DFT results

We ran ωB97M-V without VV10//ωB97X-D3(BJ) on gaseous Hf(OEt)2 (name: diethoxohafnium) (remark: not checked against measurements) and found that its mean static electronic polarizability volume α′ is 20.1 Å3.
When Ge-H bond cleavage in GeH(SiH3)2-H (SiGe cluster model) by aqueous HF (3 further explicit waters, etchant at 1 mol/L, direct path with no adduct) is calculated with LC-ωPBE-D3(BJ)/SMD//B3LYP-D4 (remark: this method missed its lab check; ωB97M-V's barriers for Ge and SiGe are far above those from measured etch rates), the ΔG‡(25 °C, largest rise from reactants or any earlier minimum) is 150.5 kJ/mol and the per-bond log10 TST rate (rate in s⁻¹) for 1 M etchant at T = 25 °C is -13.6.
We ran PBEsol ΔSCF on r2SCAN+rVV10 geometries on a surface O atom (bonded to Si, and to Si of the adsorbate; 0.4 Å below the adsorbate-free surface's top heavy atom) beside the adsorbed product of the step O-H* + SiMe2(NMe2)2 → O-SiMe(NMe2)2* + CH4 on amorphous SiO2 with 4.1 OH per nm² (coverage 0.69 per nm²) (remark: its lab check passed, but had no case like this; one small patch, and a learned potential made the glass; the surface is metastable, as it has a lower form; the product may have lower forms) and found that its BE(O 1s) relative to E_vac of the surface prior to adsorption (single-line experimental calibration) is 537.74 eV and its O 1s binding energy shift relative to the substrate peak is -0.42 eV.
We ran r2SCAN meta-GGA on an In atom (neighbours O at 2.06, 2.15, 2.15, 2.38 and 2.40 Å; nearest metal Ga at 3.01 Å; 1.93 Å from the defect) with the most spin in its sphere at an O vacancy (charge +1; the missing O was bonded to 2 In and 1 Ga; nearest metals Ga at 1.3 Å, In at 1.9 Å, In at 2.7 Å, Ga at 3.3 Å and Zn at 3.6 Å) in InGaZnO4 in a low-density amorphous state at 5.53 g/cm³ (remark: a learned potential made the glass; this form is never the stable one in HSE06) and found that its s-orbital spin population in the atom's PAW sphere is 0.061 electrons, its p component of the local spin magnetization in the PAW sphere is 0.058 electrons and its nd↑ − nd↓ in the atom's PAW sphere is 0.014 electrons.